{"compound": "Mg1 Sr2 Zn1", "space_group": "R3m", "method": "r²SCAN", "computed energy gap [eV]": 0.00}
{"compound": "Al6 Cu2 Ru1", "space_group": "P-3m1", "method": "PET-MAD-S 1.6 (machine-learned potential)", "bulk modulus B0 [GPa]": 105}
{"compound": "Hf2 N4 Sc3 (001) surface", "space_group": "C2/m", "system": "13.4 Å thick", "method": "r²SCAN+SOC", "remark": "doubtful: it includes the strain energy of another functional's geometry", "surface formation energy [J/m2]": 2.13}
{"compound": "Ga1 In1 Te2", "space_group": "P-3m1", "system": "free-standing 2D crystal, 2-layer slab", "method": "optB88-vdW", "CBM depth below vacuum [eV]": 4.25}
{"compound": "Cu1 In1 Nb1 Rh1 (110) surface", "space_group": "F-43m", "system": "11.1 Å thick", "method": "BLYP", "remark": "doubtful: it includes the strain energy of another functional's geometry", "surface formation energy [J/m2]": 1.17}
{"compound": "Pb3SSe2", "space_group": "C2/c", "system": "neutral Se-on-Pb antisite (site 2 of 2), 36-atom cell, from the pure elements", "method": "PBEsol", "defect formation energy [eV]": 2.22}
{"compound": "chalcopyrite CuInSe2", "space_group": "I-42d", "system": "yttrium on the indium site, 1 in every 8 substituted", "measured": "undoped CuInSe2 (chalcopyrite, I-42d): band gap 1.02 eV (approximate)", "method": "HSE06", "computed largest eigenvalue gap in the neighborhood of the Fermi level [eV]": 0.959, "computed occupied-unoccupied gap [eV]": 0.959}
{"compound": "Li5CuO4", "space_group": "C2/m", "method": "GW (G₀W₀@r²SCAN)", "E_onset (α = 10 μm⁻¹) [eV]": 3.855, "589 nm reflectivity [%]": 10.90, "real refractive index (589 nm)": 1.986, "extinction coefficient at 589 nm": 0.000, "real refractive index (193 nm)": 1.792, "extinction coefficient at 193 nm": 1.048}
{"compound": "Cl6 Cr1 Na1 Tl2 (11-20) surface", "space_group": "P-3m1", "system": "13.8 Å thick", "method": "vdW-DF", "largest atomic spin magnetic moment [Bohr magnetons]": 2.944}
{"compound": "CaZnIn4", "space_group": "Cmcm", "system": "(110) surface, 4.3 Å film", "method": "HISS", "remark": "doubtful: it includes the strain energy of another functional's geometry", "surface formation energy [J/m2]": 0.61}
{"compound": "Au1 Ge4 La2 Pt1", "space_group": "P-1", "method": "HSE06", "computed energy gap [eV]": 0.00}
{"compound": "Co1 Mg1 Ru1 Si1 (110) surface", "space_group": "F-43m", "system": "12.3 Å thick", "method": "PBEsol", "surface formation energy [J/m2]": 1.93}
{"compound": "C3 Fe1 La3 (110) surface", "space_group": "Cmcm", "system": "13.4 Å thick", "method": "SOGGA", "work function φ [eV]": 2.50}
{"compound": "Co1 F3 Rb1", "space_group": "P4/mmm", "system": "iron on the cobalt site, 1 in every 6 substituted", "method": "PBEsol", "cell parameter a [Å]": 4.070, "unit-cell edge length c [Å]": 4.127, "avg. dopant–NN distance (6 neighbors) [Å]": 2.017, "per-atom volume change ΔV/V0 [%]": 0.716}
{"compound": "CoRhAs2", "space_group": "P21/m", "system": "(010) surface, 7.0 Å film", "method": "r²SCAN", "mean NN distance [Å]": 2.321, "extent of the slab's atomic coordinates along the surface normal [Å]": 5.966, "min. internuclear distance [Å]": 2.231}
{"compound": "Ge1 Sb3 Zr5", "space_group": "P6_3/mcm", "system": "aluminum on the germanium site, 1 in every 4 substituted", "method": "optPBE-vdW", "remark": "doubtful: it includes the strain energy of another functional's geometry", "substitution energy E_sub [eV]": 0.57}
{"compound": "Br5 Ca4 P1", "space_group": "C2/m", "method": "BEEF-vdW", "computed largest eigenvalue gap in the neighborhood of the Fermi level [eV]": 2.266, "computed occupied-unoccupied gap [eV]": 2.266}
{"compound": "Ag1 Cl4 Cu2", "space_group": "P-42m", "method": "vdW-DF", "remark": "doubtful: the smearing may have much effect on the result", "largest atomic spin magnetic moment [Bohr magnetons]": 0.002}
{"compound": "Ge3 Si1 Sn3", "space_group": "Cm", "system": "indium on the tin site (site 5 of 6), 1 in every 18 substituted", "method": "r²SCAN", "substitution energy E_sub [eV]": 0.03}
{"compound": "C5 Ge1 Si6", "space_group": "P-4m2", "system": "neutral missing silicon atom (site 1 of 3), supercell of 48 atoms", "method": "PBEsol", "remark": "doubtful: a label or description may not fit the structure that was computed", "average outward relaxation of the first-neighbor shell around the defect [Å]": 0.005}
{"compound": "Ir2 Ti1 V1 Y1", "space_group": "F222", "method": "PBEsol", "remark": "doubtful: it relaxed to a cell whose proportions differ from the given one's by over 8%", "mean density of states in a window of roughly ±0.4 eV centred on EF [states/eV per atom]": 0.754, "isotropic shear modulus μ (Hill approximation) [GPa]": 51.98, "E_VRH [GPa]": 141.6, "C11 [GPa]": 239.3, "C12 [GPa]": 128.4, "C13 [GPa]": 140.9}
{"compound": "AgAlTe2", "space_group": "I-42d", "system": "Cl substituting for Te, 1 in 16", "method": "PBEsol", "substitution energy E_sub [eV]": 0.58}
{"compound": "Cu1 O3 Si1", "space_group": "Pmma", "system": "iron on the copper site, 1 in every 8 substituted", "method": "PBEsol+DMFT", "remark": "not the ground state", "largest persistent d-electron local moment in the paramagnet [Bohr magnetons]": 3.819, "max. instantaneous d moment [Bohr magnetons]": 3.842}
{"compound": "Ge2 Ta1 Zr2 (100) surface", "space_group": "P4/mbm", "system": "10.4 Å thick", "method": "r²SCAN", "mean NN distance [Å]": 2.679, "extent of the slab's atomic coordinates along the surface normal [Å]": 9.116, "min. internuclear distance [Å]": 2.588}
{"compound": "Cr8N", "space_group": "P42/mnm", "system": "(100) surface, 8.2 Å film", "method": "HSE06", "work function φ [eV]": 4.68}
{"compound": "LaYNi4Sn2", "space_group": "P-6m2", "system": "(11-20) surface, 10.9 Å film", "method": "vdW-DF", "mean density of states in a window of roughly ±0.2 eV centred on EF [states/eV per atom]": 0.834}
{"compound": "O4 Ti1 V1", "space_group": "Pmc2_1", "method": "HSE06", "largest atomic spin magnetic moment [Bohr magnetons]": 1.026}
{"compound": "LaPO4", "space_group": "P6222", "system": "neutral P interstitial, 36-atom cell", "measured": "undoped LaPO4 (P21/c): band gap 8.7 eV", "method": "HISS", "computed largest eigenvalue gap in the neighborhood of the Fermi level [eV]": 2.915, "computed occupied-unoccupied gap [eV]": 2.915, "net magnetic moment of the simulation cell (spin only) [Bohr magnetons]": 1, "largest atomic spin magnetic moment [Bohr magnetons]": 0.160}
{"compound": "H6 Mn1 Na1 Rb2", "space_group": "P-3m1", "system": "neutral missing rubidium atom, supercell of 60 atoms", "method": "TASK", "remark": "doubtful: differences from other cells or methods may come from unequal k-meshes, smearings or other settings", "largest atomic spin magnetic moment [Bohr magnetons]": 3.725}
{"compound": "Cl2 O2 Pb2 Zn1", "space_group": "C2/m", "system": "free-standing 2D crystal, 2-layer slab", "method": "HSE06", "CBM depth below vacuum [eV]": 2.48}
{"compound": "Ti7Ni6", "space_group": "R-3m", "method": "PBEsol", "mean density of states in a window of roughly ±0.4 eV centred on EF [states/eV per atom]": 1.204, "isotropic shear modulus μ (Hill approximation) [GPa]": 76.59, "E_VRH [GPa]": 199.7, "C11 [GPa]": 310.0, "C12 [GPa]": 96.70, "C13 [GPa]": 116.7}
{"compound": "In2Al2BAs3P2", "space_group": "Cm", "method": "PET-OMat-S+D3(BJ) (machine-learned potential)", "formation energy from the elements [eV/atom]": -0.16}